formula; system; method; sheet deformation energy [eV]
one Li atom on free-standing pristine monolayer 1H-NbS2; at the transition state for passing through; rev-vdW-DF2; 1.38
one Re atom on free-standing pristine monolayer 1T-SnS2; at the transition state for passing through; r2SCAN+rVV10; 6.25
Cu adatom on freestanding pristine 1H-WSe2 monolayer, biaxially stretched by 6%; at the first-order saddle point of the penetration path; r2SCAN+rVV10; 1.95
one Nb atom on free-standing monolayer h-BN with a four-atom hole (one N and its three neighbours) whose 6 rim atoms each carry one H; at the transition state for passing through; r2SCAN+rVV10; 1.13
one Cu atom on free-standing monolayer 1H-MoS2 with one S vacancy in the top face, under 6% biaxial tensile strain; at the first-order saddle point of the penetration path; r2SCAN+rVV10; 1.58
one W atom on free-standing monolayer 1H-MoS2 with one S vacancy in the upper face, at 2% biaxial tension; at the transition state for passing through; r2SCAN+rVV10; 6.69
single V atom on free-standing graphene with a C monovacancy whose 3 edge atoms are substituted by N; at the first-order saddle point of the penetration path; r2SCAN+rVV10; 2.46
single In adatom on a free-standing pristine 1T-ZrS2 monolayer; at the first-order saddle point of the penetration path; r2SCAN+rVV10; 3.89
single In atom on suspended single-layer 1H-TaS2 with one V_S in the top face; at the first-order saddle point of the penetration path; rev-vdW-DF2; 4.97
one Cs atom on free-standing monolayer h-BN with a four-atom hole (one N and its three neighbours) whose 6 rim atoms are replaced by O; at the transition state for passing through; r2SCAN+rVV10; 0.64
Nb/1H-MoS2 free-standing monolayer with a four-S vacancy cluster made of two adjacent empty columns (one Nb atom); at the first-order saddle point of the penetration path; r2SCAN+rVV10; 2.20
one Ti atom on a free-standing graphene membrane with a F-terminated nanopore made by removing one six-membered ring, with 6 rim atoms bearing one F each; at the first-order saddle point of the penetration path; r2SCAN+rVV10; 2.22
one Ag atom on free-standing monolayer 1H-WSe2 with one W vacancy; at the transition state for passing through; r2SCAN+rVV10; 0.41
single Ir adatom on a free-standing pristine 1T-PtSe2 monolayer; at the first-order saddle point of the penetration path; r2SCAN+rVV10; 5.73
Ag adatom on free-standing single-layer 1H-MoS2 with a 21.8° tilt boundary of 5- and 7-fold rings containing Mo-Mo bonds; at the first-order saddle point of the penetration path; r2SCAN+rVV10; 1.88
one manganese atom on an unsupported 1T-PtSe2 monolayer with two selenium vacancies, one on each side, at the closest possible distance; at the first-order saddle point of the penetration path; r2SCAN+rVV10; 2.34